AgBaSbSe₃ (P2₁/m, #11); optB88-vdW; electron effective mass: 0.26 m_e
H₂MnOCl₂ (100) (Pnma, #62), d_slab = 13.3 Å; PBEsol+U; ionization potential: 6.2 eV
GaCuSiSe₄ (I4̄, #82), neutral silicon vacancy defect, pure-element reservoirs, 35-atom supercell; r2SCAN+D3(BJ)-ATM; formation energy: 2.8 eV
In₂Zn₂O₅ (R3m, #160); HSE06; lattice constant a: 3.429 Å; lattice constant c: 34.24 Å; density: 6.293 g/cm³; mean distance to the nearest neighbour: 2.015 Å; shortest distance between two atoms: 1.959 Å
LiBi3O4At2 (C2); r2SCAN; calculated widest gap near the Fermi level: 1.449 eV; calculated gap between filled and empty levels: 1.449 eV
Hf₂CSe (112̄0) (R3m, #160), d_slab = 10.1 Å; HSE06; density of states within about 0.2 eV of the Fermi level: 0.218 states/eV per atom
Hf3Fe2Cu (P4/mmm), neutral Cu-on-Fe antisite, 24-atom cell; PBEsol; density of states within about 0.4 eV of the Fermi level: 0.756 states/eV per atom; spin polarisation near the Fermi level: 3.62 %; largest spin moment on one atom: 0.296 μB
Mn₈CN (Fm3̄m, #225); r2SCAN; density: 6.000 g/cm³; mean distance to the nearest neighbour: 2.157 Å; lattice constant a: 8.017 Å; mean distance from N to its 6 nearest neighbours: 1.982 Å; mean distance from C to its 6 nearest neighbours: 2.027 Å
ZnPd₂Mg (110) (P4/mmm, #123), d_slab = 4.2 Å; r2SCAN; work function: 4.2 eV
Zn₅TiZr₄ (110) (P4/mmm, #123), d_slab = 6.9 Å; r2SCAN; surface energy: 1.8 J/m2
Sn₂TiS₂Se₄ (P3̄m1, #164), chlorine at the selenium position (next to 3 Ti), 1 of 16 replaced; HSE06+D3(BJ) (remark: doubtful: it includes the strain energy of another functional's geometry); substitution energy: -0.4 eV
BaMgAuAg (R3m); PBEsol; density of states within about 0.2 eV of the Fermi level: 0.507 states/eV per atom; mean Fermi velocity: 5.861 10⁵ m/s; shear modulus (Hill average): 19.89 GPa; Young's modulus (Hill average): 51.51 GPa; elastic constant C11: 83.79 GPa; elastic constant C12: 36.98 GPa
Ba3Mg2Zn (P4/mmm), neutral Zn interstitial, 24-atom cell; r2SCAN+SOC; density of states within about 0.4 eV of the Fermi level: 0.843 states/eV per atom
TlY₂RbS₄ (P6̄m2, #187); r2SCAN; volume: 27 Å³/atom
Ca2RhN2 (I4/mmm); optB88-vdW; lowest optical phonon at the zone centre (negative if imaginary): 172.8 cm⁻¹
U₄O₈BrCl₃, two-dimensional (2D) nanosheet; r2SCAN (remark: doubtful); ionization potential: 6.2 eV
CoSeS (001) (P2₁3, #198), d_slab = 11.1 Å; PBEsol; density of states within about 0.2 eV of the Fermi level: 0.586 states/eV per atom
CuAg₈ (0001) (P3̄1m, #162), d_slab = 6.9 Å; r2SCAN (remark: doubtful); work function: 4.4 eV
Mo₂Ti₃ (R3̄m, #166); EAM (force field); elastic constant C44: 55.34 GPa; Poisson's ratio (Hill average): 0.298; longitudinal speed of sound in a polycrystal: 5.953 km/s; transverse speed of sound in a polycrystal: 3.192 km/s; elastic Debye temperature: 414.3 K [measured: Ti0.6Mo0.4 (alloy, bcc (β), Im-3m): Debye temperature 365 K (calorimetric, low-temperature specific heat)]
Al₂O₃ (010) (P2₁/c, #14), d_slab = 6.0 Å; rVV10; ionization potential: 7.6 eV
TiRu₄Rh₃ (Pmm2, #25); MS0 (remark: doubtful: it includes the strain energy of another functional's geometry); formation energy: -0.2 eV/atom
PtY₂Te (R3̄m, #166); r2SCAN; volume: 27 Å³/atom
ZrScN₂ (112̄0) (R3̄m, #166), d_slab = 4.8 Å; HSE06 (remark: doubtful: it includes the strain energy of another functional's geometry); surface energy: 3.1 J/m2
Zr3Ti4As4 (Immm), Ge substituting for As (8-fold site), 12.5% Ge; BEEF-vdW; density of states within about 0.4 eV of the Fermi level: 0.741 states/eV per atom
GaIn₃S₄Te₂ (Cm, #8); mBEEF; density of states within about 0.4 eV of the Fermi level: 0.051 states/eV per atom
Sn₂NiCu₂Au (100) (C2/m, #12), d_slab = 13.0 Å; r2SCAN; density of states within about 0.2 eV of the Fermi level: 0.406 states/eV per atom
pyrochlore Ti₂Gd₂O₇, cerium at the gadolinium position, 1 of 8 replaced; PBEsol (remark: doubtful); lattice constant a: 10.14 Å; mean distance from the doped site to its 2 nearest neighbours: 2.220 Å; change in volume per atom: 0.511 %
Al5N4P (I-4m2), neutral N interstitial, 50-atom cell; PBEsol; density of states within about 0.4 eV of the Fermi level: 0.068 states/eV per atom
KLaGeSe4 (P21), neutral Se vacancy (site 2 of 4), 28-atom cell, from the pure elements; vdW-DF-C09 (remark: doubtful: it includes the strain energy of another functional's geometry); formation energy: 1.3 eV
Co₅Ir₂Ru₃ (P3m1, #156), iron at the cobalt position (site 1 of 5), dopant: Fe, 6.67%; PBEsol; lattice constant a: 2.633 Å; lattice constant c: 20.44 Å; mean distance from the doped site to its 12 nearest neighbours: 2.541 Å; change in volume per atom: 0.146 %
Ir₂Hf₂La (I4/mmm, #139), neutral native lanthanum interstitial, calculated in a cell of 25 atoms; PBEsol; density of states within about 0.4 eV of the Fermi level: 0.687 states/eV per atom
CdK₂N₁₂ (C2/m, #12), neutral nitrogen vacancy defect (site 4 of 6), calculated in a cell of 45 atoms; HSE06; calculated widest gap near the Fermi level: 2.880 eV; calculated gap between filled and empty levels: 1.326 eV; net spin moment of the cell: 1 μB; largest spin moment on one atom: 0.205 μB